NbSSe [P-3m1], W substituting for Nb, 1 in 8; rev-vdW-DF2 (remark: doubtful); density of states within about 0.4 eV of the Fermi energy 0.635 states/eV per atom
Al<sub>2</sub>PAs [Pmn2<sub>1</sub>, orthorhombic]; DFT-PBEsol; average volume per atom 21.6 A^3/atom
NbTaNaKO<sub>6</sub> [F-43m, cubic]; DFT-PBE; average volume per atom 12.8 A^3/atom
B2 CdAg; DFT-PBEsol; density of states within about 0.4 eV of the Fermi energy 0.251 states/eV per atom